DFT results

| crystal | space group | system | theory | formation energy [eV per atom] | measured |
|---|---|---|---|---|---|
| Fe$_{8}$O$_{9}$(OH)$_{6}$ | C2 | - | r2SCAN+U+rVV10 | -1.48 | - |
| Mn3FeIr2 | Amm2 | - | DFT-r2SCAN | -0.30 | - |
| Mn3InF9 | Cm | - | r2SCAN+U | -2.77 | - |
| Cu$_{22}$BeAl$_{4}$ | F-43m | - | DFT-r2SCAN | -0.07 | - |
| Ta$_{4}$Ru$_{5}$ | P-1 | NSP calculation | DFT-r2SCAN | -0.40 | - |
| Ac$_{2}$NiHfSbAsF$_{4}$ | P3m1 | - | DFT-HSE06 | -2.84 | - |
| tungstia | P31c | - | r2SCAN+rVV10 | -2.31 | WO3 (monoclinic, P21/c): formation enthalpy = -842.7 kJ/mol (298 K) |
| W$_{3}$Sn$_{2}$ | P2$_{1}$/m | - | DFT-r2SCAN | 0.10 | - |
| Bi$_{2}$CuCoO$_{6}$ | C2/m | - | r2SCAN+U+rVV10 | -1.16 | - |
| SrSnC | Cmcm | - | DFT-r2SCAN | -0.52 | - |
| Na4MoSe5 | P1 | - | DFT-r2SCAN | -0.95 | - |
| CeSc(BH4)6 | Fm-3 | - | r2SCANh | -0.32 | - |
| Mn2AlC | R-3m | - | DFT-PBEsol | -0.17 | - |
| AcMnN$_{2}$ | C2 | - | DFT-r2SCAN | -1.06 | - |
| MoSbO$_{4}$ | I4$_{1}$md | - | r2SCAN+U | -1.82 | - |
| rh-diindium trioxide | - | - | r2SCAN+rVV10 | -1.89 | formation enthalpy = -925.92 kJ/mol, or -1.9193 eV/atom (α, 298 K) |